Simulation summary

Zr4GaSi in I422, at 6 GPa / PBEsol / electronic density of states near the Fermi level (within about 0.2 eV): 0.709 states/eV per atom
CdS3Sn2 in I4/mmm, tetragonal, ordered variant in I4mm / HSE06 (remark: doubtful: it includes the strain energy of another functional's geometry) / total-energy difference E − E(ordered I4/mmm): -0.010 meV per atom
C6Mn23 in Fm-3m, cubic, P = 1.5 GPa / SevenNet-l3i5 (machine-learned potential) / K0: 260 GPa
Fe3S4Zn in P-43m, cubic / PBEsol+DMFT (remark: not the ground state) / largest paramagnetic-state d-shell local moment at long times: 1.220 μB / largest instantaneous d-shell moment m_inst: 2.128 μB / quasiparticle mass enhancement: 2.504
niobium disulphide in P63/mmc, hexagonal, relaxed from P63/mmc / rVV10 / elastic modulus C33: 57.05 GPa / elastic modulus C44: 15.48 GPa / Poisson's ratio (Voigt–Reuss–Hill average): 0.243
I6MgNaY in P312, trigonal / PBEsol / enthalpy of formation: -1.4 eV per atom
AgCdGaTe3 in Cc, monoclinic / r2SCAN / ΔE relative to the Cm ordered structure (71% unlike pairs): -0.842 meV per atom
body-centered cubic argon / evGW@r²SCAN / computed minimum direct energy gap: 14.69 eV [experimental value: Ar (solid, Fm-3m): band gap = 14.16 eV]
NbTaV5 in P-1, triclinic, P = 10 GPa / r2SCAN / largest V–ligand distance in the first coordination shell: 3.225 Å / volume strain εV: -4.784 %
Mo2Pt2Ta3Ti in I4mm, tetragonal / PBEsol / electronic density of states near the Fermi level (within about 0.2 eV): 0.737 states/eV per atom
LaIr3Ni2 in P6/mmm / HSE06 / computed Eg: 0.0 eV
CuInMg5 in P4/mmm, tetragonal / GAM / V/N: 22 Å³/atom
HgIn2S4 in I-4 / PBEsol / conduction-band effective mass: 0.15 mₑ
CdMgO6Sn4 in Pm, monoclinic / r2SCAN (remark: doubtful: it includes the strain energy of another functional's geometry) / enthalpy of formation: -1.5 eV per atom
Se10Sn2TiZr2 in P3m1, trigonal / r²SCAN+D3(BJ) / V/N: 25 Å³/atom
AuCu5 in P-62m, hexagonal / MS2 / electronic density of states near the Fermi level (within about 0.2 eV): 0.314 states/eV per atom